Simulation summary

iPrOH adsorbed on β-Si3N4(0001) with 6.0 OH and 6.0 NH per nm², coverage 0.67 per nm², intact by RPBE-D3//r2SCAN+rVV10 (remark: not checked against measurements; the surface is metastable, as it has a lower form) => binding energy to the surface (negative if bound) -0.71 eV
BaAlGe (P-6m2, No. 187), r2SCAN structure by HSE06 + Boltzmann transport with a constant relaxation time (remark: the same calculation in r2SCAN missed its lab check on Hall coefficients for a constant mean free path; the lattice has imaginary phonons at 295 K in one or more functionals; so anisotropic that a polycrystal's value can lie far from the mean) => low-field ordinary Hall constant at 295 K for a field applied along the a direction (positive if hole-like) 4.27 ×10⁻¹⁰ m³/C, initial slope dρ_H/dB of the ordinary Hall resistivity at 295 K for B ∥ c (negative if electron-like) -2.46 ×10⁻¹⁰ m³/C, ordinary RH at 295 K (low-field limit, directional average, negative if electron-like) 2.03 ×10⁻¹⁰ m³/C
H-passivated Si(110), reaction Ge2H6(g) + H* → GeH3* + GeH4(g) (exchange with a surface group; the molecule's Ge atom gives one of its own H atoms to the leaving group, and takes the surface's) at a surface Si atom, 1.25 nm² cell by ωB97M-V//r2SCAN+rVV10 with a CCSD(T) cluster correction (remark: not checked against measurements) => adsorption energy before reaction (negative if bound) -0.30 eV, net reaction energy including product desorption, from separated reactants to separated products -0.10 eV, product-complex energy relative to the separated reactants (products adsorbed, not yet desorbed) -0.31 eV, desorption energy E_des (gaseous product) 0.20 eV
2,2,6,6-tetramethyl-3,5-heptanedione (enol) adsorbed on hydroxylated monoclinic HfO2(-111), with 2.3 terminal OH and 2.3 bridging OH per nm², coverage 0.57 per nm², reacted: split into C11H19O2 (on Hf) and H (on O), 1 O-H bond opened by HSE06-D3//r2SCAN+rVV10 (remark: not checked against measurements; other products may be lower) => reactive adsorption energy from the gas (negative if exothermic) -2.12 eV
dehydrated amorphous SiO2 with strained, exposed Si sites and 1.4 free OH/nm², N atom (in C6H16NSi; bonded to 2 C and Si) of reacted SiH3(NiPr2) (split into C6H16NSi (on O) and H (on Si)), coverage 0.69 per nm² by r2SCAN+rVV10 (remark: one small patch, and a learned potential made the glass; the surface is metastable, as it has a lower form; other products may be lower) => length of the N–C bond 1.47 Å, length of the N–Si bond 1.69 Å, perpendicular height above the outermost heavy atom of the adsorbate-free substrate 1.4 Å
gaseous ScF3⁻, doublet, anion of: scandium trifluoride by ωB97X-D3(BJ) => harmonic vibrational frequency of mode 1 of 6 (ascending order) 145 1/cm, harmonic vibrational frequency of mode 2 of 6 (ascending order) 152 1/cm, harmonic vibrational frequency of mode 3 of 6 (ascending order) 158 1/cm, harmonic vibrational frequency of mode 4 of 6 (ascending order) 536 1/cm, harmonic vibrational frequency of mode 5 of 6 (ascending order) 600 1/cm, harmonic vibrational frequency of mode 6 of 6 (ascending order) 601 1/cm
cubic BAs (F-43m), N on As's site, charge -1, 1 unpaired electron, N relaxed off the site, no free-carrier scattering, 1e20 defects/cm³ by PBEsol (partly with r2SCAN force constants) + T-matrix and Boltzmann transport (remark: the same calculation in r2SCAN missed its lab check on dopants that give free carriers; leaves out scattering by the defect's spin or reorientation; from a small supercell, whose images affect the defect strongly) => κ_lat at 300 K with boundary scattering (L = 20 nm) 17.4 W m⁻¹ K⁻¹, κ_lat at 300 K with boundary scattering (L = 100 nm) 42.7 W m⁻¹ K⁻¹, κ_lat at 300 K with boundary scattering (L = 1000 nm) 78.7 W m⁻¹ K⁻¹
vacant Ti site on the Si–Ti-terminated (001) surface of TiSi2 in the C49 structure, ideal cut by RPBE + transition-state theory with r2SCAN vibrations (remark: the same calculation in r2SCAN missed its lab check on pure metals' adatoms; a lower path may exist; a lower form of the defect may exist; uses lower magnetic states in which it wasn't relaxed; this ideal face wouldn't be stable in equilibrium) => log10[Dd (cm²/s)] along [100] at T = 300 °C -20.4
(Ca, Si)-codoped w-AlN with Ca on 16.7% and Si on 16.7% of cation sites, (0001) film at -2% biaxial strain, one quasi-random Al32Ca8Si8N48 cell by r2SCAN (remark: not checked against measurements) => vL along c at constant D 9.75 km s⁻¹
Ta dopant on the Zr site at the 180° (010) domain wall in orthorhombic Pca2_1 ZrO2, with the tetragonal pattern reversed and the polar layers in register, which is locally Pbca, charge +1, defect at (0, 0, 0) of the non-polar parent's cell, one defect per 54 Å² of wall by r2SCAN on r2SCAN+rVV10 geometries (remark: not checked against measurements; uncorrected for its images' field, which can attract the wall) => defect–domain-wall binding energy (positive = attractive) -0.006 eV, absolute energy difference between the two domains 0.002 eV
aqueous half-reaction [Cu(CHO2)(H2O)5]⁺ + e⁻ ⇌ [Cu(CHO2)(H2O)3] + 2 H2O, ligand, in any protonation state: formate by ωB97M-V/SMD//B3LYP-D4 with 12 explicit outer waters (remark: the method's mean absolute error on like measurements is 0.19 V) => E°_red (vs. SHE) 0.17 V
In-Ga-Zn oxide (amorphous, 5:1:6 metal atomic ratio), H atom (neighbours Zn at 1.70 Å (which has 4 O), In at 2.28 Å (4 O); nearest O at 2.39 and 2.46 Å) with the most spin in its sphere at interstitial H (charge 0; as H on metal; nearest metals Zn at 1.7 Å, In at 2.3 Å, In at 2.5 Å, In at 3.1 Å and Zn at 3.2 Å) by r2SCAN (remark: a learned potential made the glass; the structure isn't a minimum in HSE06; this form is never the stable one in HSE06) => isotropic hyperfine constant A_iso of ¹H 754 MHz, smallest-magnitude principal value of the ¹H hyperfine tensor 752 MHz, intermediate-magnitude principal value of the ¹H hyperfine tensor 753 MHz, A_max(¹H) (hyperfine principal value of largest magnitude) 756 MHz
t-phase HfO2 (space group P42/nmc) with 6.25 cation% Ti, clamped to the polar phase's (001) plane at -3% biaxial strain, in its own lowest orientation, one quasi-random Hf30Ti2O64 cell by HSE06 on r2SCAN+rVV10 geometries (remark: not checked against measurements; the tetragonal cell is distorted, and is tetragonal only on average) => calculated bandgap (counting any defect levels) 5.2 eV
gaseous In(OEt)⁺, doublet, cation of: ethoxoindium by ωB97X-D3(BJ) => Hirshfeld charge of the indium atom 0.76 e, Hirshfeld charge on the ethoxy ligand 0.24 e, Hirshfeld spin population on the In atom 0.01, sum of Hirshfeld atomic spin populations over the ethoxide ligand 0.99
Ta at the Σ3 (111)[1-10] symmetric tilt grain boundary in bcc Mo, 1.45 solute atoms per nm² by r2SCAN (remark: this method missed its lab check; the solute's site lies off the boundary plane) => E_seg at the most stable site (reference: most stable site in bulk Mo, negative = bound) 0.02 eV
adsorbed Al(Me-amd)(CH3)2 on IrAl(110) with Al/Ir termination, Me-amd: N,N'-dimethylacetamidinate by optB88-vdW//rev-vdW-DF2 (remark: the same calculation in rev-vdW-DF2 missed its lab check on binding energies) => ΔG_ads (harmonic approximation, 200 °C, 10 Pa) -0.25 eV, ΔG_ads (harmonic approximation, 300 °C, 10 Pa) 0.10 eV, ΔG_ads (harmonic approximation, 400 °C, 10 Pa) 0.44 eV